DFT results

## alpha-GaN, potassium dopant on a gallium site (K_Ga), charge -1, spin 1/2, about Cs symmetry, nucleus: Ga with 4 N at 1.93 to 1.95 Å, 4.59 Å from the atom with the most spin, mean of 2 alike
PBEsol on HSE06 geometries results
remark: rough, as it's sensitive to the k-mesh; the isotropic part lacks core polarization
isotropic ⁶⁹Ga hyperfine coupling a: 0.30 MHz
axial ⁶⁹Ga hyperfine coupling b (A∥ = a + 2b): 3.11 MHz